DFT results

Task: estimate the r²SCAN+rVV10 + SOC result for Mn_W–H_ad complex in free-standing monolayer 2H-WSe$_2$ (remark: the same atoms are lower as another defect; such values missed their lab check).
Answer: (-/2-) level relative to the valence band maximum 2.10 eV, (-/2-) level's depth below the conduction band minimum -0.69 eV and vacuum-referenced (-1/-2) charge transition level -2.99 eV

Task: estimate the scalar-relativistic Hartree-Fock result for an isolated pair of neutral N and Hf atoms (lowest electronic state found, head-on collision, by centre-of-mass energy) (remark: not checked against measurements).
Answer: minimum internuclear distance at a collision energy of 300 eV 0.657 Å, minimum internuclear distance at a collision energy of 1000 eV 0.4557 Å and minimum internuclear distance at a collision energy of 3000 eV 0.3067 Å